{"formula": "Ca₄Ni₄Ge₃", "sg": "Cmcm", "xc": "r2SCAN meta-GGA", "incompressibility [GPa]": 74}
{"formula": "Mn₂RhO₆", "sg": "P-31m", "xc": "r²SCAN+U+rVV10", "energy above the hull (EAH) [meV per atom]": 161, "mass density [g/cm^3]": 5.31}
{"formula": "YHPo", "sg": "P-6m2", "xc": "r²SCAN shifted to the HSE06 gap+SOC", "ordinary index no at 589 nm (E ⊥ c)": 3.81, "nc(589 nm)": 4.19}
{"formula": "anatase hafnia", "xc": "r²SCAN shifted to the HSE06 gap", "refractive index extrapolated to infinite wavelength": 1.92, "ε∞": 3.68, "n(589 nm)": 1.95, "long-wavelength refractive-index anisotropy": 0.004, "Δn(589 nm)": 0.006, "Abbe number": 48, "experimental value": "HfO2 (phase not stated): refractive index 2.122 (at 589 nm), electronic permittivity 4 (refractive index squared)"}
{"formula": "Y₂NiCu₃", "sg": "Pmm2", "xc": "r2SCAN meta-GGA", "ε2^inter(3 eV)": 10, "ε2^inter(5 eV)": 4.6}
{"formula": "K₃TlF₄", "sg": "Amm2", "xc": "r2SCAN meta-GGA", "computed smallest valence-to-conduction band separation at the same k-point [eV]": 4.53, "computed SOC-corrected band gap [eV]": 3.60}
{"formula": "MgPt₂O₆", "sg": "P-31m", "xc": "r2SCAN meta-GGA", "number of electrons in occupied 5d states per Pt atom": 7.4, "centroid of the occupied Pt 5d PDOS (EF = 0) [eV]": -4.47, "number of electrons in occupied 2p states per O atom": 4.9, "centroid of the occupied O 2p PDOS (EF = 0) [eV]": -3.71}
{"formula": "MnRh₂Al₃", "sg": "P4/mmm", "xc": "r2SCAN meta-GGA", "magnetic moment on the manganese atom [μ_B]": 2.95, "magnetic moment on the rhodium atom [μ_B]": -0.06}